DFT results

DFT (r2SCAN) run on amorphous InGaZnO4 of low density (4.75 g/cm³), O atom (bonded to 1 In and 2 Ga; 2.45 Å from the defect) at an O vacancy (charge +2; the missing O was bonded to 3 In; nearest metals In at 2.2 Å, In at 2.3 Å, In at 2.6 Å, Ga at 3.3 Å and Zn at 3.7 Å) (remark: such values missed their lab check; a learned potential made the glass; includes a lasting rearrangement of the glass) finished: ¹⁷O NMR quadrupolar coupling parameter C_Q = 3.00 MHz, EFG asymmetry parameter η = 0.59
HSE06 on r2SCAN geometries run on amorphous In-Ga-Zn-O (In:Ga:Zn = 2:1:1), O atom (of a hydroxyl; neighbours Zn at 2.04 Å (which has 4 O), In at 2.14 Å (6 O), Ga at 2.18 Å (5 O); H at 1.022 Å; 1.02 Å from the defect) at interstitial H (charge +1; as a hydroxyl; nearest metals Zn at 2.4 Å, Ga at 2.5 Å, In at 2.6 Å, In at 2.7 Å and In at 2.7 Å) (remark: such values missed their lab check; a learned potential made the glass) finished: ¹⁷O NMR quadrupolar coupling parameter C_Q = -2.94 MHz, EFG asymmetry parameter η = 0.30
HSE06 on r2SCAN geometries run on amorphous Ga-Zn-O with Ga:Zn = 1:2, O atom (bonded to 2 Ga and 1 Zn; 3.32 Å from the defect) at an O vacancy (charge +2; the missing O was bonded to 2 Ga and 2 Zn; nearest metals Zn at 1.6 Å, Zn at 2.1 Å, Ga at 2.4 Å, Ga at 2.9 Å and Zn at 3.1 Å) (remark: such values missed their lab check; a learned potential made the glass; includes a lasting rearrangement of the glass) finished: ¹⁷O NMR quadrupolar coupling parameter C_Q = 5.98 MHz
HSE06 on r2SCAN geometries run on amorphous In-Zn-O with In:Zn = 2:1, O atom (bonded to 3 In and 1 Zn; to 1 In and 2 Zn without the defect; 2.63 Å from the defect) at interstitial H (charge -1; as H on metal; nearest metals Zn at 1.6 Å, Zn at 1.7 Å, In at 3.0 Å, Zn at 3.3 Å and In at 3.4 Å) (remark: such values missed their lab check; a learned potential made the glass; usually not the lowest form at this charge; the sign means little, as η is near 1) finished: ¹⁷O NMR quadrupolar coupling parameter C_Q = 2.27 MHz
LAK on r2SCAN geometries run on amorphous In-Ga-Zn-O (In:Ga:Zn = 3:1:1), O atom (bonded to 1 In, 1 Ga and 2 Zn at 1.93 to 2.20 Å), quenched, defect-free, sample ID 2 (remark: such values missed their lab check; a learned potential made the glass) finished: ¹⁷O NMR quadrupolar coupling parameter C_Q = -1.18 MHz
DFT (r2SCAN) run on amorphous In-Ga-Zn-O (In:Ga:Zn = 1:4:1), O atom (bonded to 1 In and 2 Ga; 2.41 Å from the defect) at interstitial H (charge +1; as a hydroxyl; nearest metals Ga at 2.5 Å, In at 2.7 Å, Ga at 2.8 Å, In at 3.1 Å and Ga at 3.2 Å) (remark: such values missed their lab check; a learned potential made the glass) finished: ¹⁷O NMR quadrupolar coupling parameter C_Q = 3.86 MHz, EFG asymmetry parameter η = 0.45
LAK on r2SCAN geometries run on amorphous In-Ga-O with In:Ga = 1:2, O atom (bonded to 1 In and 2 Ga at 1.83 to 2.17 Å), quenched, defect-free, sample ID 2 (remark: such values missed their lab check; a learned potential made the glass) finished: ¹⁷O NMR quadrupolar coupling parameter C_Q = 4.57 MHz
LAK on r2SCAN geometries run on amorphous In-Zn-O with In:Zn = 1:1, O atom (neighbours Zn at 1.94 Å (which has 3 O), Zn at 2.03 Å (4 O), Zn at 2.04 Å (4 O), In at 2.10 Å (5 O); 1.7 Å from the defect) at an O vacancy (charge +2; the missing O was bonded to 1 In and 3 Zn; nearest metals Zn at 2.0 Å, Zn at 2.2 Å, Zn at 2.5 Å, In at 2.6 Å and Zn at 3.4 Å) (remark: such values missed their lab check; a learned potential made the glass) finished: ¹⁷O NMR quadrupolar coupling parameter C_Q = -1.99 MHz, EFG asymmetry parameter η = 0.80
HSE06 on r2SCAN geometries run on amorphous In-Ga oxide (In:Ga = 1:1), O atom (bonded to 1 In and 2 Ga at 1.81 to 2.32 Å), defect-free, quenched sample 2 (remark: such values missed their lab check; a learned potential made the glass) finished: ¹⁷O NMR quadrupolar coupling parameter C_Q = -3.97 MHz
HSE06 on r2SCAN geometries run on amorphous In-Ga-Zn-O (In:Ga:Zn = 3:2:1), O atom (bonded to 2 In, 1 Ga and 1 Zn; 2.84 Å from the defect) at an O vacancy (charge +2; the missing O was bonded to 2 In and 1 Zn; nearest metals In at 2.3 Å, In at 2.6 Å, Zn at 2.8 Å, Ga at 2.9 Å and Ga at 3.4 Å) (remark: such values missed their lab check; a learned potential made the glass) finished: ¹⁷O NMR quadrupolar coupling parameter C_Q = -2.54 MHz
DFT (r2SCAN) run on amorphous In-Ga-Zn oxide (In:Ga:Zn = 5:1:6), O atom (bonded to 1 In, 1 Ga and 1 Zn; 2.60 Å from the defect) at interstitial H (charge -1; as a hydroxyl; nearest metals Zn at 2.4 Å, Ga at 2.5 Å, Zn at 2.6 Å, In at 2.8 Å and In at 3.0 Å) (remark: such values missed their lab check; a learned potential made the glass; it may ionize in a larger cell; metals trap two of the electrons, and in HSE06 such forms are almost never as stable as charge +1) finished: ¹⁷O NMR quadrupolar coupling parameter C_Q = 3.53 MHz, EFG asymmetry parameter η = 0.24
HSE06 on r2SCAN geometries run on amorphous Ga2O3, O atom (bonded to 4 Ga; to 3 Ga without the defect; 3.13 Å from the defect) at an O vacancy holding two H (charge 0; as two H on metals; the missing O was bonded to 3 Ga; nearest metals Ga at 1.8 Å, Ga at 1.8 Å, Ga at 2.5 Å, Ga at 3.1 Å and Ga at 3.5 Å) (remark: such values missed their lab check; a learned potential made the glass; the sign means little, as η is near 1) finished: ¹⁷O NMR quadrupolar coupling parameter C_Q = -2.35 MHz
LAK on r2SCAN geometries run on amorphous In-Ga-Zn-O (In:Ga:Zn = 1:3:2), O atom (bonded to 2 In and 1 Ga at 1.84 to 2.16 Å), quenched, defect-free, sample ID 3 (remark: such values missed their lab check; a learned potential made the glass) finished: ¹⁷O NMR quadrupolar coupling parameter C_Q = 5.10 MHz
LAK on r2SCAN geometries run on amorphous In-Ga-O with In:Ga = 3:1, O atom (bonded to 3 In and 1 Ga; to 2 In and 1 Ga without the defect; 3.61 Å from the defect) at interstitial H (charge -1; as H on metal; nearest metals In at 1.7 Å, Ga at 2.3 Å, In at 3.0 Å, Ga at 3.2 Å and Ga at 3.2 Å) (remark: such values missed their lab check; a learned potential made the glass; the structure isn't a minimum in HSE06; usually not the lowest form at this charge; includes a lasting rearrangement of the glass) finished: ¹⁷O NMR quadrupolar coupling parameter C_Q = -2.89 MHz
r2SCAN with semicore states run on amorphous In-Ga-Zn-O (In:Ga:Zn = 3:1:2), O atom (bonded to 2 In and 1 Ga at 1.91 to 2.10 Å), quenched, defect-free, sample ID 4 (remark: such values missed their lab check; a learned potential made the glass) finished: ¹⁷O NMR quadrupolar coupling parameter C_Q = 5.08 MHz
HSE06 on r2SCAN geometries run on amorphous In-Ga-Zn-O (In:Ga:Zn = 2:2:1), O atom (bonded to 3 In and 1 Ga; to 2 In and 1 Ga without the defect; 3.80 Å from the defect) at interstitial H (charge -1; as H on metal; nearest metals In at 1.8 Å, In at 2.1 Å, Ga at 3.3 Å, Zn at 3.4 Å and In at 3.6 Å) (remark: such values missed their lab check; a learned potential made the glass; usually not the lowest form at this charge) finished: ¹⁷O NMR quadrupolar coupling parameter C_Q = 3.58 MHz